{"compound": "titanium niobium aluminum carbide Ti3NbAl2C2", "space_group": "P3m1, trigonal", "method": "DFT-r2SCAN", "density [g/cm³]": 4.66, "energy above competing phases [meV/atom]": 7, "cohesive energy [eV/atom]": 6.12, "states at Fermi level [per eV per atom]": 0.33}